Simulation summary

1. CoPd [Pmma], +3% biaxial strain in the (001) plane, other dimensions held: SevenNet-l3i5 (machine-learned potential) elastic strain energy 27.21 meV atom⁻¹, mean biaxial stress (tension positive) 10.06 GPa
2. Fe7Co2 [P-3m1], +1.5% biaxial strain in the (0001) plane: DFT-PBEsol (remark: doubtful) elastic strain energy 6.320 meV atom⁻¹